{"formula": "LaBa₂SbO₆", "sg": "R3̄, no. 148", "case": "(011̄2) face, outermost layer O, subsurface 2 Ba, from the bulk band edges", "xc": "HSE06", "CBM depth below vacuum [eV]": -0.89}
{"formula": "WBi₆O₁₂", "sg": "R3̄, no. 148", "case": "(101̄0) face, outermost layer Bi, subsurface BiO (out of BiO₂), half a layer of O, O (out of BiO₂) and BiO₂, from the bulk band edges", "xc": "HSE06", "CBM depth below vacuum [eV]": 1.76}
{"formula": "Tl₂Cs₃Cl₉", "sg": "R3̄c, no. 167", "case": "(011̄2) face, outermost layer half a layer of CsCl, subsurface 2 Cl, from the bulk band edges", "xc": "HSE06", "CBM depth below vacuum [eV]": 4.47}
{"formula": "MgSe", "sg": "R3m, no. 160", "case": "(101̄4) face, outermost layer Mg, subsurface Se, from the bulk band edges", "xc": "HSE06", "CBM depth below vacuum [eV]": 3.43}